First-principles data

* Pd$_5$CuIn$_2$ (Pbam), neutral Pd monovacancy (site 3 of 3), simulation box of 32 atoms: DFT (PBEsol) electronic density of states near the Fermi level (within about 0.4 eV) 0.408 states/eV per atom
* TaWMo2Se8 (P-6m2), Bi substituting for Mo, 1 in 6: rev-vdW-DF2 electronic density of states near the Fermi level (within about 0.4 eV) 0.315 states/eV per atom
* Fe13Ge3 (Pm-3m), Sb substituting for Ge, 1 in 6: DFT (PBEsol) electronic density of states near the Fermi level (within about 0.4 eV) 0.940 states/eV per atom, spin polarization P close to the Fermi level -3.94 %, total magnetic moment per cell 49.77 Bohr magnetons, highest spin moment of any atom 2.516 Bohr magnetons
* Ca$_2$RhPt$_3$ (R-3m), substitutional Au on the Pt site, 1 in every 12 substituted: DFT-LDA electronic density of states near the Fermi level (within about 0.4 eV) 0.565 states/eV per atom
* SrMgAu$_2$Ge$_2$ (C2/m), substitutional In on the Au site, 1 in every 8 substituted: DFT-LDA electronic density of states near the Fermi level (within about 0.4 eV) 0.380 states/eV per atom
* Sr2Rh4GeSb3 (P-4m2): SCAN+rVV10 electronic density of states near the Fermi level (within about 0.4 eV) 0.587 states/eV per atom
* Ba$_2$ZnAl$_7$ (P-4m2), substitutional Sr on the Ba site, 1 in every 8 substituted: r2SCAN+D3(BJ)+SOC electronic density of states near the Fermi level (within about 0.4 eV) 0.270 states/eV per atom
* V$_3$W (P4/mmm), neutral W monovacancy, simulation box of 32 atoms: DFT (PBEsol) electronic density of states near the Fermi level (within about 0.4 eV) 1.334 states/eV per atom
* Y8SbAs3Te4 (R-3m), neutral Y interstitial, 32-atom cell: r2SCAN+SOC electronic density of states near the Fermi level (within about 0.4 eV) 0.455 states/eV per atom
* Ba$_2$MgZn$_3$Ga$_4$ (P-4m2), neutral Ga monovacancy (site 1 of 3), simulation box of 30 atoms: r2SCAN+SOC electronic density of states near the Fermi level (within about 0.4 eV) 0.483 states/eV per atom
* W$_4$Ag (I4/m), substitutional Cd on the Ag site, 1 in every 5 substituted: DFT (PBEsol) electronic density of states near the Fermi level (within about 0.4 eV) 0.756 states/eV per atom
* Ba$_2$IrCuO$_6$ (I4/m): r2SCAN meta-GGA (remark: not the ground state; doubtful: two programs disagree under PBEsol) electronic density of states near the Fermi level (within about 0.4 eV) 0.313 states/eV per atom, spin polarization P close to the Fermi level 50.96 %